DFT results

With GGA-PBEsol, we obtain for Ta2TiVC4 (space group Pmmm) (+1.6% biaxial strain in the (010) plane) a volume of 11 Å³ per atom.